{"compound": "Cu3NbO4", "space_group": "I-42m", "system": "(213) surface", "method": "r²SCAN", "remark": "perhaps lowered by a distortion", "E_surf [J m-2]": 0.4}